[DFT-HSE06] LuY2O4F (space group R-3m, No. 166): magnetization M = 0.0 μ_B/atom